Calculated properties

HSE06 on r2SCAN geometries run on amorphous In-Ga-Zn oxide (In:Ga:Zn = 1:1:4), Zn atom (bonded to 4 O at 1.95 to 2.03 Å), defect-free, quenched sample 1 (remark: such values missed their lab check; a learned potential made the glass; the sign means little, as η is near 1) finished: zinc-67 quadrupolar coupling C_Q = -16.8 MHz
r2SCAN run on Si segregated to the coincidence interface between Ru(0001) and N-terminated wurtzite AlN(000-1), preferred site, area per solute 0.76 nm², surface cell ratio 4:3, relative rotation 30°, residual AlN strain 0.5% / 0.5% (remark: an idealized interface, with no sites tried inside the AlN) finished: shortest Si-Ru distance from the solute = 2.42 Å, shortest Si-N distance from the solute = 3.01 Å, net Bader charge of the Si solute = 0.76 e, Voronoi polyhedral volume of the Si solute atom = 13.4 Å^3
ωB97M-V/C-PCM//B3LYP-D4 run on the aqueous cleavage of the Ge-O bond of Ge(OH)3-OH by HCl, 3 further explicit waters, etchant at 1 mol/L, its parts already together, associative path (remark: this method missed its lab check; in ωB97M-V/SMD it lies below a neighboring minimum, so is no barrier from that side) finished: Gibbs free energy change from the isolated reactants to the second transition state (hydrogen transfer) at 25 °C = 4.4 kJ mol⁻¹
r2SCAN+rVV10 run on unsupported 4-cation-layer (101) slab cleaved from ferroelectric o-Hf₀.₅Zr₀.₅O₂ (Pca21), spontaneous polarization along c, Hf and Zr on alternating atomic planes, 1 × 2 lateral cell, positive face gains and negative face loses 1 O²⁻ per 74 Å² (remark: not checked against measurements; it may have no barrier to the lower form; only metastable) finished: average cation Bader charge in cation layer 1 (counted from the positive polar surface) = 2.57 e, average cation Bader charge in cation layer 2 (counted from the positive polar surface) = 2.64 e, average cation Bader charge in cation layer 3 (counted from the positive polar surface) = 2.66 e, average cation Bader charge in cation layer 4 (counted from the positive polar surface) = 2.58 e
rev-vdW-DF2 on r2SCAN+rVV10 geometries run on one Cu atom on free-standing graphene with a single C vacancy, at 2% biaxial tension (remark: not checked against measurements; assumes that the spin changes freely; leaving the opening costs more) finished: through-sheet diffusion barrier from where the atom lands = 1.07 eV
ωB97M-V/C-PCM//B3LYP-D4 run on aqueous-phase Si–H hydrolysis of Si(OH)₃-H by H2O, in neat water with 3 additional explicit waters, associative route (remark: this method missed its lab check) finished: G(reactant complex) − G(separated reactants) at 25 °C = 9.2 kJ mol⁻¹, ΔG(separated reactants → TS1) for Si-O formation with 2 H transfers at 25 °C = 96.5 kJ mol⁻¹, relative Gibbs energy of the intermediate adduct (25 °C, separated reactants taken as zero) = 92.5 kJ mol⁻¹, relative Gibbs energy of TS2 (Si-H cleavage and H transfer, 25 °C, separated reactants = 0) = 109.5 kJ mol⁻¹, Gibbs free energy change from the separated reactants to the product complex at 25 °C = -74.6 kJ mol⁻¹
LAK on r2SCAN geometries run on amorphous In-Ga oxide (In:Ga = 3:1), In atom (bonded to 6 O at 2.04 to 2.54 Å), defect-free, quenched sample 3 (remark: such values missed their lab check, which had only other elements; a learned potential made the glass) finished: QCC C_Q for In-115 = -372 MHz
PBEsol on r2SCAN geometries run on TiN (Fm-3m), Si on Ti's site at the coherent twin boundary through the cations on (111) (remark: not checked against measurements; the reference site may not be converged) finished: E_seg at the site nearest the fault plane, negative for binding = 1.801 eV, minimum segregation energy among sites near the fault, negative if attractive = -0.158 eV
rev-vdW-DF2 run on chain-C6(ad) → 2 CCC(ad) on the Al termination of Al₃Ti(110), chain-C6: a chain of bare carbon atoms (remark: not checked against measurements) finished: Δ_rE for separately adsorbed species = -1.86 eV
r2SCAN on HSE06 geometries run on 2H-aluminum nitride, P_Al, charge -3, spin 1/2, about C1 symmetry, nucleus: Al with 4 N at 1.85 to 1.90 Å, 5.64 Å from the atom with the most spin (remark: this charge is never the stable one) finished: ²⁷Al quadrupolar coupling constant = 3.19 MHz, integrated spin magnetization in the atom's Voronoi volume = 0.003 electrons
r2SCAN with semicore states run on a-InGaZnO (In:Ga:Zn = 2:2:1), In atom (bonded to 6 O at 2.10 to 2.35 Å), quenched, defect-free, sample ID 1 (remark: such values missed their lab check, which had only other elements; a learned potential made the glass; the sign means little, as η is near 1) finished: QCC C_Q for In-115 = 155 MHz
r2SCAN run on reduced-density amorphous InGaZnO₄ (ρ = 4.75 g cm⁻³), O atom (bonded to 1 In and 2 Zn; 2.83 Å from the defect) at interstitial H (charge -1; as a hydroxyl; nearest metals Ga at 2.4 Å, Zn at 2.6 Å, In at 2.8 Å, Zn at 3.3 Å and Zn at 3.4 Å) (remark: such values missed their lab check; a learned potential made the glass; metals trap two of the electrons, and in HSE06 such forms are almost never as stable as charge +1; includes a lasting rearrangement of the glass) finished: C_Q(¹⁷O) = 4.25 MHz, electric field gradient asymmetry parameter = 0.73
r2SCAN-D4/SMD//B3LYP-D4 run on Si–H bond cleavage by aqueous HF in Si(OSiH₃)₃-H (a cluster model of the native oxide on Si), 1 M etchant, 3 more waters treated explicitly, associative channel (remark: this method missed its lab check) finished: Gibbs free energy of activation ΔG‡ at 25 °C for the greatest climb from the reactants or any previously reached minimum = 64.1 kJ mol⁻¹, log10 of the per-bond transition state theory rate in s⁻¹ at 25 °C in 1 M etchant = 1.6
transition-state theory on r2SCAN+rVV10 run on clean Al(111), reaction Cl* + SiMe3* → SiMe3Cl (ligand's removal by a reducing agent's fragment; following SiMe3Cl → SiMe3* + Cl*; the grafted Si is bonded to one Al of the surface), surface supercell of 1.10 nm² (remark: not checked against measurements) finished: base-10 logarithm of the barrier-crossing rate constant in s⁻¹ at 100 °C = -5.0, base-10 logarithm of the barrier-crossing rate constant in s⁻¹ at 200 °C = -1.4, base-10 logarithm of the barrier-crossing rate constant in s⁻¹ at 300 °C = 1.0, base-10 logarithm of the barrier-crossing rate constant in s⁻¹ at 400 °C = 2.6
harmonic transition-state theory on optB88-vdW//rev-vdW-DF2 run on splitting of CH₃N(CH₂)CH₂CH₂N(CH₃)CH₃* into CH₃N(CH₃)CH₂CH₂NCH₃* + CH₂* on the mixed nickel/silicon-terminated NiSi(111) surface (remark: the same calculation in rev-vdW-DF2 missed its lab check on barriers) finished: log10 of the forward rate constant in s⁻¹ at 200 °C = 6.2, log10 of the forward rate constant in s⁻¹ at 300 °C = 7.5, log10 of the forward rate constant in s⁻¹ at 400 °C = 8.4, log10 of the reverse rate constant in s⁻¹ at 300 °C, per site at unit coverages = -2.7
r2SCAN+rVV10 run on α-cristobalite SiO₂(101) surface with 4.9 single silanol groups per nm², band of the bend of OH bonded to Si (one mode per cell) at the reacting site after the step O-H* + RuCp2 → O-Ru(C5H5)* + CpH, simulation cell of 1.6 nm² (remark: such values missed their lab check in r2SCAN+rVV10; the product may have lower forms) finished: harmonic frequency = 1046 cm^-1
transition-state theory on r2SCAN+rVV10 run on Cu2O(100) with 5.6 bridging OH per nm² (a model of copper's native oxide), reaction O-H* + Ru(tmm)(CO)3 → O-Ru(CO)3(tmm·H)* (Ru(tmm)(CO)3 = tricarbonyl(trimethylenemethane)ruthenium) at a full inhibitor layer of bis(dimethylamino)dimethylsilane (bound by SiMe2(NMe2)2 + H* → SiC4H12N* + C2H7N; 1.4 per nm²), less one molecule per cell,, 1.43 nm² cell, gas at 10 Pa (remark: not checked against measurements; with estimated vibrations) finished: log10 of the first-order pre-exponential factor for reaction of the adsorbed species in s⁻¹ at 250 °C = 12.4, log k (base 10, k in s⁻¹) for the surface reaction from the adsorbed state at 250 °C = 6.3
r2SCAN + harmonic transition-state theory run on IrAl (Pm-3m), Cl migration by the interstitial mechanism, under 1 bar of Cl2, as if the solution stayed dilute and no compound formed (remark: not checked against measurements; the real crystal is probably full of vacancies, unlike this ideal one; the small cell strains the interstitial, raising its energy; the small cell strains the saddle, raising its energy) finished: common logarithm of the permeability coefficient in atoms per metre per second at 100 °C = -106.6, common logarithm of the permeability coefficient in atoms per metre per second at 400 °C = -51.2, common logarithm of the permeability coefficient in atoms per metre per second at 800 °C = -25.5
r2SCAN run on interstitial F at the (011) twin boundary in C54 TiSi2, 3.53 solute atoms per nm², with a the shortest axis and c the longest finished: closest F-Si approach = 1.82 Å, closest F-Ti approach = 2.04 Å, net Bader charge of the F solute atom = -0.95 e, grain boundary expansion relative to the clean boundary, measured along the boundary normal = 0.19 Å
ωB97M-V//ωB97X-D3(BJ) run on gaseous AlMe(OH)2, name: dihydroxo(methyl)aluminium finished: energy change of the cation on relaxation from the neutral geometry = -1.08 eV
rev-vdW-DF2 run on Cp adsorbed on Si-terminated Mo3Si(110) finished: shortest adsorbate-to-substrate C–Mo bond distance = 2.64 Å, shortest adsorbate-to-substrate C–Si bond distance = 2.02 Å, largest C-C bond length inside the adsorbate = 1.48 Å
HSE06 (partly with r2SCAN force constants) + T-matrix and Boltzmann transport run on cubic boron nitride, Si_N, defect conc. 1E20/cm3, q = +2, 3 unpaired e⁻, excl. free-carrier scattering (remark: the same calculation in r2SCAN missed its lab check on dopants that give free carriers; leaves out scattering by the defect's spin or reorientation; from a small supercell, whose images affect the defect strongly) finished: κ_L (300 K, defect mass perturbation only) = 648 W/mK
HSE06 (partly with r2SCAN force constants) + T-matrix and Boltzmann transport run on cubic BAs (F-43m), F on As's site, charge -1, 1 unpaired electron, F relaxed off the site, no free-carrier scattering, 1e20 defects/cm³ (remark: the same calculation in r2SCAN missed its lab check on dopants that give free carriers; leaves out scattering by the defect's spin or reorientation) finished: phonon thermal conductivity degradation (T = 300 K) = 93 %, defect-induced thermal resistivity at 300 K = 8.5 m K/kW
BEEF-vdW on rev-vdW-DF2 geometries run on bare Cu(100), ordered monolayer of the phosphonic acid C12H27O3P (R-PO(OH)2 → RPO3H* + ½ H2, R = dodecyl), 4.51 molecules per nm², 2 per cell (remark: not checked against measurements) finished: ΔE_rxn per molecule (vs uncoated surface + gas, negative if favourable) = -2.03 eV, φ (uncoated substrate) = 4.73 eV